Ba₂CdUO₆ (Fm-3m, no. 225); HSE; calculated smallest direct band-gap energy E_g,dir: 3.66 eV; calculated E_g^SOC: 3.32 eV; calculated min. direct gap (incl. SOC): 3.33 eV
B2F4 (P21/c); HSE; calculated smallest direct band-gap energy E_g,dir: 6.66 eV; calculated E_g^SOC: 6.52 eV
Ti₃Ni₄Bi₂Sb₂ (I-42m, no. 121); HSE; calculated smallest direct band-gap energy E_g,dir: 1.14 eV; calculated E_g^SOC: 0.63 eV; calculated min. direct gap (incl. SOC): 1.11 eV
NaHgIF₂ (P2₁/m, no. 11); HSE; calculated smallest direct band-gap energy E_g,dir: 2.80 eV; calculated E_g^SOC: 2.51 eV; calculated min. direct gap (incl. SOC): 2.51 eV